At the r²SCAN+rVV10 level, a freestanding (001)-oriented monoclinic HfO2 (P21/c) thin film with a thickness of 6 cation layers (2×1 cell, bare, 1 Al on Hf sites and 1 F on O sites per 53 Å² cell, dopants in the second cation layer) (remark: not checked against measurements) shows a mean bond-vector displacement upon doping in cation plane 1 from the face nearest the dopants of 0.12 Å, a mean bond-vector displacement upon doping in cation plane 2 from the face nearest the dopants of 0.23 Å, a mean bond-vector displacement upon doping in cation plane 3 from the face nearest the dopants of 0.04 Å, a mean bond-vector displacement upon doping in cation plane 4 from the face nearest the dopants of 0.01 Å, a mean bond-vector displacement upon doping in cation plane 5 from the face nearest the dopants of 0.01 Å and a mean bond-vector displacement upon doping in cation plane 6 from the face nearest the dopants of 0.00 Å.
At the r²SCAN+rVV10 level, a free-standing (010) film of 6 cation layers cut from polar orthorhombic (Pca21) Hf0.5Zr0.5O2 (polar axis c, Hf and Zr in alternate planes, 2×1 cell, bare, doped with 1 Ti for Hf per 53 Å² cell, dopants in the outermost cation layer) (remark: not checked against measurements) shows a mean bond-vector displacement upon doping in cation plane 1 from the face nearest the dopants of 0.09 Å, a mean bond-vector displacement upon doping in cation plane 2 from the face nearest the dopants of 0.04 Å, a mean bond-vector displacement upon doping in cation plane 3 from the face nearest the dopants of 0.01 Å, a mean bond-vector displacement upon doping in cation plane 4 from the face nearest the dopants of 0.00 Å, a mean bond-vector displacement upon doping in cation plane 5 from the face nearest the dopants of 0.00 Å and a mean bond-vector displacement upon doping in cation plane 6 from the face nearest the dopants of 0.00 Å.
According to r²SCAN+rVV10, a free-standing (101) film of 6 cation layers cut from tetragonal (P42/nmc) HfO2 (indexed on a 3.6 × 3.6 × 5.2 Å cell, 1×2 cell, bare, doped with 2 Y for Hf and 1 O vacancy per 89 Å² cell, dopants in the second cation layer) (remark: not checked against measurements; the doped film is only metastable) has a mean bond-vector displacement upon doping in cation plane 1 from the face nearest the dopants of 0.43 Å, a mean bond-vector displacement upon doping in cation plane 2 from the face nearest the dopants of 0.28 Å, a mean bond-vector displacement upon doping in cation plane 3 from the face nearest the dopants of 0.09 Å, a mean bond-vector displacement upon doping in cation plane 4 from the face nearest the dopants of 0.04 Å, a mean bond-vector displacement upon doping in cation plane 5 from the face nearest the dopants of 0.02 Å and a mean bond-vector displacement upon doping in cation plane 6 from the face nearest the dopants of 0.02 Å.